According to optB88-vdW, Ba4Ge4MgZn3 in I-42m, no. 121 has a computed electronic band gap of 0.00 eV. At the evGW0@PBEsol level, ordered In0.5Al0.5S in P-1, no. 2 shows a computed electronic band gap of 1.05 eV. According to GFN1-xTB (tight binding), CSi3 in C2/m, no. 12 has a computed electronic band gap of 0.00 eV. According to r²SCAN, ScGe2SbSeS4 in Cm has a computed electronic band gap of 1.25 eV.